Simulation summary

With PBEsol+D3, we obtain for CaGeF$_{6}$ (R$\bar{3}$, no. 148) a calculated lowest direct band-gap energy E$_{dir}$ of 5.985 eV.

Calculations on CaCu$_{2}$SiS$_{4}$ (I$\bar{4}$2m, no. 121) (-0.8% uniaxial deformation along [100]) with GW (G0W0 from r²SCAN) yield a calculated lowest direct band-gap energy E$_{dir}$ of 2.815 eV.

With HSE, we obtain for CaMg2Bi2 (P-3m1) (at 2 GPa) a calculated lowest direct band-gap energy E$_{dir}$ of 1.273 eV.

With RS-DDH, we obtain for CsRbLi$_{2}$Hg$_{2}$Te$_{4}$ (Cmm2, no. 35) a calculated lowest direct band-gap energy E$_{dir}$ of 2.869 eV.